With PBEsol, we obtain for Ca substituting for Sr in Sr2MgAg3Bi4 in C222 (1 in 6) a lattice constant a of 6.750 Å, a b lattice parameter of 6.765 Å, a c of 12.23 Å, a mean distance between the dopant and its 16 nearest neighbours of 3.759 Å and a volume change per atom of -0.411 %.